Calculated properties

Q: What does rMS-RPBEl give for LiLuC2O6 (space group R-3)?
A: The energy of formation is -1.99 eV per atom.

Q: What does PET-OMat-S (machine-learned potential) give for RbPSe₃ (space group Immm, orthorhombic)?
A: The energy of formation is -0.53 eV per atom.

Q: What does LDA give for ScPt₂Zn (space group I4/mmm, tetragonal)?
A: The energy of formation is -1.04 eV per atom.

Q: What does PBEsol give for SrCaB₄C₄ (space group I422, tetragonal)?
A: The energy of formation is -0.32 eV per atom.